Relaxed structures from a DFT study of randomly placed Mo atoms on Hf sites in HfN (Fm-3m); 12.0 per 100 lattice sites, or 24% of the Hf sites

They can include metastable forms, forms that only their symmetry keeps from distorting, and reference structures, such as a clean host or a free molecule. Many lattices were held, and may come from another functional. Learned potentials proposed many of the starting structures, and made any amorphous part.

A periodic cell (79 Hf, 25 Mo and 104 N atoms), relaxed in PBEsol with the lattice free:
208
Lattice="6.6722 -8.9326 6.6957 -11.1255 -6.6746 0.0386 4.4692 -6.6422 -11.1042" pbc="T T T"
N -0.009 -11.079 -8.977
Hf -0.059 -13.315 -8.873
N -4.413 -11.067 -8.925
Hf 4.525 -8.894 -8.868
N -2.204 -8.837 -8.853
N 2.226 -8.849 -8.936
N 4.451 -6.676 -8.881
Hf 2.17 -6.614 -8.931
N -4.452 -15.563 -8.791
N -2.232 -13.362 -8.763
Hf -4.391 -13.292 -8.839
Hf -2.21 -11.123 -8.812
Hf 2.169 -11.064 -8.768
Hf 0.004 -8.897 -8.786
N -2.206 -15.512 -6.683
Mo -4.58 -11.269 -6.686
Mo 0.131 -11.018 -6.725
Mo 2.131 -9.004 -6.706
N 4.442 -8.895 -6.662
N 2.208 -6.709 -6.665
N 0.112 -17.781 -6.627
Hf -4.334 -15.639 -6.574
Hf -0.07 -15.625 -6.613
N 2.239 -15.553 -6.591
N -4.429 -13.464 -6.628
N 0.001 -13.321 -6.642
Hf 2.233 -13.34 -6.644
N 4.484 -13.32 -6.619
Hf -2.238 -13.226 -6.574
Hf 6.762 -13.236 -6.622
N 2.327 -11.165 -6.575
N -6.754 -11.089 -6.596
N -2.177 -11.063 -6.596
Hf 4.533 -11.11 -6.648
N -4.411 -9.06 -6.601
Hf -2.309 -8.851 -6.565
N -0.067 -8.831 -6.641
Hf -0.037 -6.62 -6.583
Hf 4.471 -6.642 -6.636
Hf 2.225 -4.47 -6.611
Mo -2.078 -17.689 -6.503
N 6.758 -11.101 -6.543
Hf 4.524 -17.782 -4.453
Mo -2.349 -15.753 -4.463
N 2.094 -13.347 -4.478
N 0.063 -11.101 -4.453
N -6.67 -8.88 -4.517
Hf 0.03 -8.914 -4.484
Hf 4.364 -8.828 -4.476
N -4.45 -6.7 -4.46
N -0.027 -20.047 -4.359
Hf 2.32 -20.028 -4.448
N -2.283 -17.949 -4.415
Hf -0.05 -17.795 -4.421
N 2.231 -17.775 -4.368
N 6.694 -17.725 -4.394
N -0.007 -15.566 -4.387
N 8.975 -15.645 -4.403
N -4.525 -15.487 -4.419
Hf 2.278 -15.494 -4.385
N -2.224 -13.507 -4.395
Mo 4.274 -13.374 -4.42
Hf -4.375 -13.254 -4.433
Hf -0.089 -13.282 -4.434
N 6.579 -13.24 -4.407
Hf 2.255 -11.199 -4.393
Hf -6.68 -11.094 -4.386
N -4.435 -11.098 -4.418
N 4.477 -11.09 -4.435
Hf -4.435 -8.883 -4.413
N -2.207 -8.925 -4.425
N 2.212 -8.934 -4.444
N 0.034 -6.667 -4.445
Mo 2.343 -6.665 -4.356
N 4.561 -6.639 -4.424
Hf -0.015 -4.442 -4.409
N 2.227 -4.402 -4.392
N 4.522 -15.583 -4.34
Mo 6.789 -15.419 -4.278
Mo 8.758 -13.518 -4.323
Mo -2.154 -11.219 -4.307
Mo 6.709 -10.949 -4.264
Mo -2.246 -6.624 -4.228
Mo 6.849 -13.474 -2.35
Mo -6.545 -8.949 -2.358
Hf -4.414 -15.619 -2.252
Mo 2.319 -13.282 -2.309
Mo 0.016 -2.262 -2.329
Hf -2.264 -17.855 -2.218
N -0.004 -17.788 -2.173
N -2.191 -15.599 -2.19
N 2.264 -15.525 -2.216
N 4.603 -13.353 -2.184
N -4.437 -13.349 -2.182
Hf -2.19 -13.335 -2.18
N 0.072 -13.34 -2.247
Hf 0.004 -11.156 -2.196
Hf 4.508 -11.243 -2.249
N -6.682 -11.124 -2.173
N 2.258 -11.047 -2.202
N -4.363 -8.89 -2.199
Hf -2.194 -8.881 -2.225
N 0.01 -8.912 -2.234
N 4.468 -8.895 -2.235
Hf 2.223 -8.843 -2.211
N -6.629 -6.674 -2.155
Hf -4.47 -6.707 -2.213
Hf 0.003 -6.674 -2.236
Hf 4.415 -6.644 -2.225
Hf -2.187 -4.466 -2.25
N 0.031 -4.475 -2.186
Hf 0.077 -20.048 -2.126
Hf 2.261 -17.768 -2.106
N 6.657 -15.618 -2.092
Hf 0.081 -15.517 -2.109
Hf 4.433 -15.448 -2.137
N 8.998 -13.367 -2.14
N 6.695 -11.213 -2.124
Hf -4.49 -11.076 -2.148
N -2.233 -11.111 -2.114
N -8.817 -8.873 -2.13
N -2.232 -6.664 -2.085
N 2.22 -6.622 -2.105
Hf 2.262 -4.342 -2.139
N 2.236 -13.464 -0.086
Hf 2.24 -11.276 -0.052
N -6.751 -8.9 -0.089
Hf -4.538 -4.483 -0.09
N -2.214 -17.828 0.049
Mo 2.186 -15.74 -0.035
N -4.427 -15.594 0.038
N 6.729 -13.392 -0.013
Mo -0.148 -13.316 -0.046
Mo -6.605 -11.272 0.019
Hf -2.152 -11.178 0.046
Hf 6.633 -11.2 0.011
N 0.052 -11.099 0.047
N 4.433 -11.068 0.006
Hf -4.548 -8.892 -0.001
N -2.255 -8.927 0.025
N 2.236 -8.913 0.036
Hf 4.458 -8.927 0.034
Hf -11.057 -6.764 0.019
N 4.446 -6.779 0.008
N -4.419 -6.67 0.001
Hf -2.211 -6.682 0.04
N 0.03 -6.646 0.036
N -2.243 -4.425 -0.005
Hf -2.26 -2.234 -0.037
N -0.087 -2.241 -0.029
Hf 0.088 -17.787 0.052
Hf -2.209 -15.56 0.06
N 4.434 -15.553 0.099
N -0.006 -15.549 0.077
N -2.333 -13.375 0.053
Hf -4.504 -13.304 0.064
Mo 4.52 -13.247 0.113
N -4.372 -11.102 0.054
Hf 0.009 -8.89 0.05
Mo -8.996 -8.816 0.075
N -8.859 -6.618 0.067
Mo -6.613 -6.564 0.131
Hf 2.269 -6.588 0.112
N -6.679 -4.377 0.051
Hf 0.081 -4.392 0.061
N 2.305 -4.381 0.084
Hf -6.786 -8.962 2.099
Hf 2.296 -13.473 2.156
N 2.265 -11.216 2.15
N 6.681 -11.165 2.178
Hf 4.427 -6.608 2.235
N -0.134 -4.444 2.246
Hf -2.236 -17.78 2.345
Hf -4.441 -15.619 2.331
N -2.184 -15.592 2.317
Hf 0.028 -15.579 2.285
N -4.456 -13.369 2.293
Hf -2.183 -13.38 2.292
N 0.084 -13.4 2.252
N 4.474 -13.381 2.284
Hf 0.074 -11.215 2.309
Hf 4.464 -11.178 2.262
N -6.777 -11.118 2.319
Hf -4.506 -11.118 2.259
N -2.208 -11.149 2.258
Hf 2.227 -8.988 2.302
N -4.519 -8.902 2.25
Hf -2.213 -8.916 2.259
N 0.022 -8.92 2.296
N 4.441 -8.922 2.296
N 2.241 -6.751 2.292
N -2.239 -6.667 2.257
Hf 0.038 -6.65 2.266
Mo 2.071 -4.501 2.289
N 2.227 -13.376 4.423
Mo 2.157 -11.004 4.375
N -4.441 -15.578 4.532
N -2.338 -13.408 4.49
Hf -4.511 -13.326 4.528
Mo -0.155 -13.275 4.539
Hf -2.178 -11.189 4.478
N 4.422 -11.186 4.486
N 0 -11.105 4.478
Hf 4.404 -8.962 4.525
Hf 0.087 -8.888 4.544
N 4.451 -6.678 4.525
Hf -2.117 -15.66 4.586
N 2.248 -8.8 4.57

A periodic cell (79 Hf, 25 Mo and 104 N atoms), relaxed in PBEsol with the lattice free:
208
Lattice="-11.1541 -0.0004 -6.7062 -4.4258 8.8867 8.8824 4.4328 8.9009 -8.893" pbc="T T T"
Mo -4.328 8.766 -13.546
N -6.658 8.828 -13.389
N -4.484 8.833 -11.265
N -8.921 4.52 -11.163
Hf -8.863 6.685 -11.201
N -8.912 8.888 -11.183
Hf -6.608 8.874 -11.162
N -0.042 8.933 -11.095
Mo -4.568 11.022 -11.093
N -6.787 11.093 -11.147
Hf -4.448 6.632 -11.043
N -6.666 6.687 -11.035
Hf -2.354 8.921 -11.048
N -8.9 13.344 -11.048
Hf -8.95 4.409 -8.977
Mo -2.105 6.741 -8.983
Mo -4.567 9.053 -9.04
Mo -2.07 11.316 -8.958
N -6.695 13.334 -8.988
N -6.783 4.43 -8.907
N -8.926 6.656 -8.92
N -4.37 6.742 -8.85
Hf -8.938 8.897 -8.902
N -6.766 8.864 -8.937
Hf -0.104 8.856 -8.868
N 2.093 8.903 -8.879
N -2.313 9.025 -8.884
N -8.913 11.136 -8.95
Hf -6.629 11.083 -8.923
N -4.357 11.163 -8.892
Hf -8.891 13.367 -8.871
Hf -6.575 6.635 -8.849
N -8.967 4.437 -6.758
N -4.529 4.428 -6.838
N -4.483 8.84 -6.758
Hf -2.156 13.27 -6.798
N -6.722 2.231 -6.682
Hf -2.39 4.545 -6.684
N -6.795 6.649 -6.697
N -2.327 6.668 -6.697
Hf -0.073 6.664 -6.666
N 2.127 6.683 -6.711
Hf -6.6 8.817 -6.693
Hf -2.382 8.804 -6.71
N -8.937 8.867 -6.682
N -0.052 8.863 -6.688
Hf 2.285 8.862 -6.725
N -6.696 10.994 -6.725
N 2.294 11.037 -6.683
N -11.142 11.13 -6.693
Hf -8.904 11.105 -6.708
Hf -4.501 11.114 -6.665
N -2.233 11.081 -6.695
Mo -6.655 13.227 -6.701
N -4.388 13.328 -6.698
N -8.934 13.415 -6.705
N -6.603 15.524 -6.697
N -11.067 15.66 -6.718
Hf -8.98 2.222 -6.647
Hf -6.678 4.47 -6.644
Hf -8.973 6.635 -6.618
Mo -4.566 6.556 -6.585
Mo 0.089 11.067 -6.564
Mo -8.758 15.721 -6.639
Mo -4.407 4.427 -4.597
Hf -11.05 2.133 -4.48
N -11.255 4.352 -4.464
Hf -0.01 4.424 -4.489
Mo -9.005 4.542 -4.518
N -2.209 4.5 -4.471
Mo -11.061 6.543 -4.52
Hf -6.534 6.641 -4.53
N -8.818 6.715 -4.466
N -4.324 6.726 -4.46
N 0.132 6.666 -4.474
N -11.15 8.819 -4.454
Hf -8.982 8.897 -4.462
N -6.757 8.87 -4.483
N -2.282 8.926 -4.498
Hf -0.048 8.891 -4.504
N -8.908 11.126 -4.451
Hf -6.638 11.098 -4.526
Hf -2.204 11.131 -4.47
Hf 2.166 11.146 -4.504
N -4.422 11.233 -4.469
N -11.107 13.255 -4.51
N -2.217 13.33 -4.504
Hf -8.89 13.357 -4.548
Hf -4.45 13.387 -4.482
N -8.988 15.557 -4.464
Hf -6.745 15.577 -4.533
N -8.912 2.205 -4.439
N -4.51 2.211 -4.436
Hf -6.733 2.264 -4.431
N -6.736 4.458 -4.434
Mo -2.047 6.745 -4.417
Mo -4.524 9.054 -4.441
Hf -11.184 11.065 -4.441
N -0.024 11.134 -4.361
N -6.679 13.345 -4.43
Hf 0.021 13.373 -4.449
Mo -11.221 15.467 -4.381
N -4.445 15.564 -4.439
Hf -11.113 4.42 -2.365
N -4.499 4.445 -2.357
N -8.905 13.343 -2.388
Mo 0.068 15.594 -2.396
Hf -2.3 4.496 -2.263
N -11.16 6.614 -2.262
Hf -4.401 6.613 -2.264
Hf -8.996 6.687 -2.324
N -6.683 6.669 -2.279
Hf -0.08 6.652 -2.308
Hf -2.258 8.822 -2.282
N -13.345 8.881 -2.267
N -8.827 8.912 -2.26
Hf -6.627 8.911 -2.28
N -2.244 11.046 -2.267
N -11.15 11.119 -2.263
N -6.678 11.139 -2.278
Hf -4.452 11.15 -2.257
Hf -11.084 13.364 -2.255
N -6.695 15.586 -2.327
N -6.732 2.222 -2.234
N -2.256 2.244 -2.203
Hf 0.001 2.218 -2.225
Hf -4.491 2.28 -2.159
N -8.927 4.424 -2.243
Hf -6.7 4.417 -2.244
N -0.03 4.45 -2.212
N -2.251 6.651 -2.175
Mo -11.063 8.856 -2.169
N -4.449 8.887 -2.221
N -0.001 8.901 -2.23
Hf -0.032 11.147 -2.206
Hf -8.876 11.154 -2.204
N -4.515 13.364 -2.248
N 0.014 13.364 -2.231
Hf -4.511 15.568 -2.182
N -2.224 15.568 -2.227
Mo -2.246 13.273 -2.137
Hf -6.738 13.369 -2.133
Mo -9.01 13.309 -0.21
N -6.779 4.53 -0.06
Mo -4.591 4.451 -0.071
N -8.915 6.651 -0.065
N -4.429 6.689 -0.073
N 0.012 6.662 -0.072
N -6.704 8.792 -0.055
Hf -13.39 8.858 -0.077
Hf -8.932 8.895 -0.064
Hf -11.166 11.094 -0.094
Hf -2.198 11.17 -0.07
Hf -2.098 15.602 -0.052
Mo -0.118 0.169 -0.021
N -0.023 2.364 0.015
Hf -8.96 4.422 0.001
N -2.31 4.483 0.012
N -13.347 6.667 -0.007
Hf -11.17 6.693 0.015
Hf -6.655 6.672 -0.046
Hf -0.064 8.82 0.011
Hf -4.465 8.942 -0.01
N -2.258 9.008 -0.041
Mo -6.642 10.971 -0.016
N -13.368 11.081 0.039
N -8.915 11.111 -0.015
N -4.399 11.156 -0.031
N -6.727 13.322 0.008
Hf -4.469 13.381 -0.022
Hf 0.021 13.476 -0.037
N -4.31 15.565 0.007
N -4.403 2.24 0.09
Hf -2.231 2.228 0.052
Hf -0.085 4.52 0.13
Mo -2.191 6.821 0.098
N -11.151 8.893 0.052
N -2.2 13.376 0.071
N -4.458 4.372 2.127
Hf -4.378 6.624 2.095
N -13.483 8.916 2.135
N -2.139 6.508 2.228
N -6.65 6.64 2.206
Hf -8.885 6.684 2.203
Hf -2.193 8.828 2.19
Hf -11.204 8.89 2.236
N -8.917 8.92 2.18
Hf -6.646 8.918 2.17
N -4.413 8.873 2.209
Hf -8.869 11.125 2.173
Hf -4.461 11.126 2.203
N -2.233 11.098 2.218
N -6.675 11.167 2.224
N -4.47 13.346 2.194
Hf -2.146 13.358 2.24
Mo -2.381 4.276 2.366
N -4.391 6.665 4.284
Hf -2.205 6.631 4.404
Hf -8.882 8.87 4.426
N -6.66 8.897 4.44
Hf -4.436 8.867 4.427
N -4.532 11.086 4.437
Hf -6.743 11.166 4.439
Hf -6.574 6.628 4.503
N -11.038 8.899 4.46
Mo -2.287 11.202 4.516
Hf -6.6 8.902 6.714
N -4.422 8.891 6.651

A periodic cell (79 Hf, 25 Mo and 104 N atoms), relaxed in PBEsol with the lattice free:
208
Lattice="-0.0269 -8.8967 8.9093 -4.43 8.8848 8.9108 -13.3518 -2.2585 -2.2212" pbc="T T T"
N -13.313 -2.227 -0.02
Mo -6.553 -2.109 0.041
Hf -4.472 -0.056 -0.017
Hf -8.889 -0.02 0.022
Hf -11.068 -2.284 0.06
N -8.828 -2.201 0.134
N -11.116 -0.023 0.064
Hf -6.826 -4.391 2.122
Hf -11.062 -4.471 2.21
N -8.935 -4.456 2.174
Hf -13.397 -2.266 2.22
Hf -4.478 -2.243 2.166
N -2.258 -2.236 2.206
Hf -0.032 -2.214 2.247
N -13.327 -0.018 2.237
N -8.872 0.024 2.161
Hf -6.742 -0.026 2.211
N -4.49 0.019 2.226
N -6.642 2.194 2.247
N -13.329 -4.507 2.279
N -11.193 -2.235 2.25
N -6.703 -2.211 2.268
Hf -11.012 -0.041 2.278
Hf -2.25 0.026 2.257
N -11.176 2.191 2.257
Mo -8.961 -2.205 2.383
N -6.694 -4.447 4.338
Mo -8.919 -0.148 4.3
N -13.377 -6.715 4.431
Hf -11.069 -2.246 4.437
Hf -2.249 -2.216 4.43
N -13.328 2.222 4.397
N -8.897 2.167 4.431
N -4.51 2.221 4.357
N -11.122 4.352 4.443
N -2.204 4.354 4.428
Hf -13.341 -8.899 4.532
Hf -11.145 -6.726 4.483
Hf -6.701 -6.652 4.467
Hf -13.395 -4.528 4.528
N -11.141 -4.479 4.484
Hf -8.89 -4.543 4.469
Hf -4.503 -4.501 4.529
N -2.267 -4.472 4.484
N -13.353 -2.27 4.5
Hf -6.747 -2.222 4.504
N -4.518 -2.232 4.475
N -15.472 -0.042 4.494
N -11.138 -0.042 4.501
N -6.692 -0.042 4.468
Hf -4.46 0.022 4.507
N -2.261 0.016 4.492
Hf -11.08 2.132 4.501
Hf -6.705 2.128 4.452
Hf -15.57 2.181 4.459
Hf -2.283 2.206 4.465
N -15.543 4.415 4.55
Hf -4.413 4.431 4.48
N -8.919 -6.724 4.583
N -8.902 -2.327 4.572
Hf -13.334 -0.015 4.553
Mo -4.542 -6.521 6.529
Mo -6.688 -4.551 6.603
N -11.171 -2.169 6.601
N -2.262 -2.213 6.622
N -9.045 -0.044 6.585
Mo -13.265 2.035 6.579
N -6.611 2.243 6.648
Mo -4.3 2.251 6.632
N -13.316 4.314 6.608
N -8.908 4.406 6.645
Hf -13.367 -11.133 6.684
Mo -11.075 -8.965 6.673
N -8.849 -8.957 6.694
N -13.413 -8.915 6.679
N -6.736 -6.761 6.68
Mo -13.439 -6.664 6.721
N -11.183 -6.667 6.699
Hf -8.952 -6.723 6.704
N -2.276 -6.666 6.697
N -13.309 -4.457 6.743
N -8.934 -4.479 6.692
Hf -4.456 -2.264 6.745
Hf -8.955 -2.178 6.737
N -6.682 -2.242 6.696
N -13.431 -0.127 6.727
N -4.501 -0.033 6.707
Hf -2.25 0.008 6.699
Hf -8.85 2.108 6.68
N -15.528 2.155 6.693
N -11.062 2.275 6.68
Hf -6.663 4.405 6.66
Hf -11.142 4.458 6.696
N -4.435 4.486 6.681
N -15.536 6.571 6.696
N -6.652 6.583 6.661
Hf -8.89 6.658 6.712
Hf -11.142 -4.419 6.773
N -4.466 -4.415 6.803
Hf -2.214 -4.418 6.78
Hf -13.378 -2.272 6.767
Hf -15.644 -0.074 6.769
Mo -11.263 0.123 6.768
Mo -6.794 0.083 6.778
Hf -15.491 4.38 6.75
Hf -13.312 6.594 6.817
Mo -11.083 -2.406 8.748
Hf -13.341 -8.898 8.829
N -8.903 -6.697 8.824
N -4.501 -6.744 8.79
Mo -2.127 -2.374 8.808
Mo -15.63 -2.162 8.849
Hf -11.23 2.201 8.844
Hf -6.614 2.15 8.839
Mo -13.404 4.502 8.806
N -2.252 -8.879 8.911
N -6.706 -8.81 8.905
Hf -11.133 -6.705 8.911
Hf -2.381 -6.676 8.9
Hf -6.63 -6.61 8.901
N -6.771 -4.461 8.879
N -2.355 -4.513 8.914
N -15.564 -4.434 8.91
N -8.885 -2.262 8.936
Hf -6.679 -2.299 8.911
N -4.419 -2.281 8.926
Hf -13.288 -0.088 8.911
Hf -8.919 -0.063 8.906
N -2.226 -0.091 8.875
N -15.529 0.047 8.912
Hf -4.429 0.037 8.929
Hf -15.453 2.23 8.942
N -13.333 2.183 8.922
N -8.936 2.184 8.89
N -4.449 2.191 8.938
N -15.615 4.411 8.93
N -6.664 4.41 8.9
Hf -4.464 4.386 8.902
N -11.121 4.453 8.885
Hf -8.859 4.452 8.874
N -8.778 6.647 8.889
Hf -6.625 6.677 8.907
N -4.407 6.677 8.889
N -13.382 -6.664 8.967
N -11.177 -4.555 8.963
Hf -8.954 -4.474 8.98
Hf -13.429 -4.376 8.996
N -13.348 -2.229 9.027
N -6.676 -0.057 8.961
N -11.119 -0.042 8.976
Mo -4.59 -4.576 9.104
Mo -8.978 -6.614 10.995
Mo -4.357 -6.609 11.004
N -11.003 -2.252 11.032
Hf -15.549 -0.075 11.044
N -2.159 -6.645 11.126
Hf -6.666 -4.502 11.125
Hf -2.252 -4.44 11.071
N -15.511 -2.319 11.128
N -6.527 -2.28 11.115
Hf -4.345 -2.191 11.13
Mo -8.705 -2.097 11.148
Hf -6.732 -0.069 11.117
N -13.354 -0.043 11.114
N -4.506 -0.004 11.127
N -8.944 0.063 11.139
N -11.113 2.223 11.105
Hf -8.923 2.227 11.106
N -6.7 2.183 11.122
N -8.929 4.435 11.148
Hf -6.628 4.409 11.126
N -4.38 4.455 11.112
Hf -13.39 -6.687 11.152
Mo -15.631 -4.611 11.234
N -13.365 -4.494 11.152
Hf -11.095 -4.39 11.158
N -8.908 -4.353 11.153
N -4.451 -4.419 11.223
Hf -11.162 -0.146 11.153
N -15.605 2.168 11.155
Mo -13.241 -2.282 11.273
Mo -13.347 2.18 11.319
Mo -4.434 2.245 11.269
N -6.694 -4.485 13.337
Hf -13.346 -4.403 13.303
Hf -8.943 -4.439 13.323
Mo -11.232 -2.295 13.251
Hf -6.725 -2.198 13.315
N -15.573 -0.062 13.3
Hf -13.371 -0.029 13.344
N -6.643 -0.004 13.304
Hf -4.399 0.007 13.307
N -8.92 2.179 13.261
Hf -4.474 4.395 13.302
Hf -15.548 -2.247 13.36
N -8.96 -2.248 13.386
N -4.512 -2.219 13.35
N -11.126 -0.018 13.356
Hf -8.89 -0.034 13.378
Hf -6.704 2.183 13.422
N -13.389 -2.22 13.487
N -4.444 2.193 13.478
Hf -4.435 -2.193 15.543
Mo -6.664 -0.083 15.549
N -11.138 -2.276 15.558
Hf -11.11 -0.098 15.595
N -8.926 0.032 15.579
N -4.385 0.005 15.576
